First-principles data

| Compound | Symmetry | System | Theory | Remark | Result | expt. |
|---|---|---|---|---|---|---|
| SnGe2C3 | No. 44 | (010) surface plane, slab thickness 10.0 Å, H-passivated | PBE | - | electron affinity 2.34 eV | - |
| Al2Cu2AgNi | No. 99 | (110) surface plane, thickness t = 8.6 Å | SevenNet-0 (machine-learned potential) | - | surface energy 1.08 J/m2 | - |
| SiC | No. 156 | neutral silicon interstitial (Si_i), 40-atom host supercell | PBEsol | doubtful | total spin magnetic moment of the cell 0.211 Bohr magnetons; largest local spin magnetic moment μ_spin 0.002 Bohr magnetons | - |
| MoReSn2S8 | P3m1 | neutral S vacancy (site 2 of 8), 36-atom cell, from the pure elements | PBE+D3(BJ) | - | defect formation energy 1.19 eV | - |
| GaAlNAs | P3m1 | (11-20) surface, 7.1 Å film | PBEsol | - | surface energy 0.17 J/m2 | - |
| cubic Laves phase Ir2Y | - | neutral missing iridium atom (VIr), Ir-rich limit, 24-atom supercell | PET-OMAD-S (machine-learned potential) | - | defect formation energy 2.32 eV | - |
| Nb2YLaO8 | No. 5 | neutral yttrium interstitial (Y_i), 24-atom cell, μi = μi(pure element) | SevenNet-0 (machine-learned potential) | - | defect formation energy 2.08 eV | - |
| CaSrBr4 | No. 166 | (11-20) surface plane, thickness t = 7.8 Å | RPBE | doubtful: it includes the strain energy of another functional's geometry | surface energy 0.13 J/m2 | - |
| hexagonal VB2 | - | - | PBE | - | lattice parameter a 2.996 Å; c-axis length 3.029 Å; ρ 5.116 g/cc; mean NN distance 1.920 Å; minimum distance between any two atoms 1.730 Å | a = 3, c = 3.1 Å (hexagonal), density = 5.05 g/cm³ |
| NiCoFe2 | No. 63 | (001) surface plane, thickness t = 8.2 Å | PBEsol | - | electronic density of states near the Fermi level (within about 0.2 eV) 0.958 states/eV per atom; spin polarisation near the Fermi level -65.75 %; largest local spin magnetic moment μ_spin 2.930 Bohr magnetons | - |
| CdZnS2 | P-4m2 | neutral Zn-on-Cd antisite, 32-atom cell, from the pure elements | r²SCAN | - | defect formation energy -0.34 eV | - |
| Rh2LiSi2 | No. 127 | neutral lithium-on-silicon antisite (LiSi), 30-atom host supercell | PBE | - | electronic density of states near the Fermi level (within about 0.4 eV) 0.253 states/eV per atom | - |
| Hf2CN | P4/mmm | - | PBE | - | electronic density of states near the Fermi level (within about 0.4 eV) 0.212 states/eV per atom | - |
| Ti2S2TeSe | No. 6 | - | LDA | - | electronic density of states near the Fermi level (within about 0.4 eV) 0.388 states/eV per atom | - |
| Cu | Fm-3m | Zn substituting for Cu, 1 in 27 | PET-MAD-S 1.6 (machine-learned potential) | - | ΔE_sub -0.37 eV | - |
| InP | - | (110) surface slab, with a thickness of about 12 Å | HSE06@PBE | - | calculated lowest direct bandgap 1.837 eV | - |